Simulation summary

tetragonal SrPtZn (space group P4/nmm, #129), neutral Vac_Sr center, 24-atom supercell / r2SCAN meta-GGA / density of states within about 0.4 eV of the Fermi level 0.320 states/eV per atom
WAl3 (space group Pmm2), neutral Al vacancy (site 3 of 3), 32-atom cell / r2SCAN+SOC / density of states within about 0.4 eV of the Fermi level 0.348 states/eV per atom